{"compound": "CaNiAl4", "space_group": "No. 63", "method": "r2SCAN", "mean atomic volume [A^3/atom]": 17.4}
{"compound": "Ti3B4N", "space_group": "No. 166", "method": "r2SCAN", "mean atomic volume [A^3/atom]": 8.8}